DFT results

Q: What does r2SCAN give for the (10-10) surface of Ca2Al7 [R-3m]?
A: The surface energy is 0.9 J/m^2.

Task: estimate the r2SCAN result for orthorhombic Zr₃Mn₄Ge₄ [Immm].
Answer: degree of elongation of the equilibrium particle shape 1.09, flatness of the minimum-surface-energy crystal shape 1.12, fractional area of the dominant set of symmetry-equivalent faces on the Wulff polyhedron 57 %, ⟨γ⟩_Wulff 1.49 J/m^2, ΔE_f (5 nm particle) -0.367 eV atom⁻¹ and sphericity Ψ of the equilibrium particle shape 0.92